Calculated properties

## MoB2 (P63/mmc, #194)
r²SCAN results
E_form: -0.35 eV atom⁻¹
observed: MoB2 (phase not stated): formation enthalpy -23 kcal/mol (298 K)

## LiHo2In (Fm-3m)
PBEsol, Reuss's bound at 300 K results
PBEsol-calculated K_Reuss at 300 K: 52 GPa